We ran MACE-MPA-0 (machine-learned potential) on Ba2Sr2CuPdO4Se2 [I-4m2] (remark: doubtful: the cell and its end members may not have kept one structure) and found that its energy of mixing from BaSrCuO2Se and BaSrPdO2Se in the I4/mmm structure is -22.53 meV/atom.